DFT results

Mn5O8 in C2/m; DFT (PBEsol) (remark: doubtful: this method may have relaxed the cell to another structure than the given one); theoretical VBM–CBM gap: 0.0 eV
CsTlTiBr6 in P3m1; HSE06 hybrid DFT; theoretical VBM–CBM gap: 2.7 eV
SiSbAsO7 in P63, +2.4% biaxial strain in the (11-20) plane, other dimensions held; HSE06@PBE; theoretical VBM–CBM gap: 3.6 eV
ordered CsI0.5Br0.5 in R-3m; GW (G₀W₀@PBE); theoretical VBM–CBM gap: 6.1 eV